Simulation summary

optB88-vdW//rev-vdW-DF2 run on reaction Ru(cymene)(tmm)* → Ru(cymene)* + tmm* on Ru(0001) precovered with 7.5 O per nm², 1.59 nm² cell, cymene: p-cymene, tmm: trimethylenemethane (remark: the same calculation in rev-vdW-DF2 missed its lab check on clean surfaces' barriers; only an estimate, as no saddle converged) finished: transition-state energy relative to the adsorbed reactant = 0.21 eV
rev-vdW-DF2 run on surface reaction Si₂Cl₆(a) → 2 SiCl₃(a) on Si-terminated CoSi₂ (111) precovered with 8.1 Cl per square nanometre, cell cross-section 1.12 nm^2 (remark: this method missed its lab check on clean surfaces' barriers; the surface itself rearranges; the barrier may be too high, as the path starts above the reactants' lowest state; the layer rearranges into a higher form than its reference, and a lower one may exist; only an estimate, as no saddle converged; further bonds break past the saddle) finished: transition-state energy relative to the adsorbed reactant = 5.71 eV
RPBE//rev-vdW-DF2 run on reaction Rh(EtCp)(cod)* → Rh(cyclo[C(CHCH3)CHCHCHCH])(cod)* + H* on Rh(211) precovered with 7.9 NH per nm², 1.78 nm² cell, cod: 1,5-cyclooctadiene (remark: the reactant is unbound in this method, so this means little) finished: transition-state energy relative to the adsorbed reactant = 0.59 eV
rev-vdW-DF2 run on the reaction Mo(acac)3* → Mo(acac)2* + acac* on Mo(110) precovered with 3.4 C2H5 per nm², 1.75 nm² cell, acac: acetylacetonate (remark: this method missed its lab check on clean surfaces' barriers) finished: transition-state energy relative to the adsorbed reactant = 0.24 eV, apparent activation energy relative to the gas-phase reactant = -3.62 eV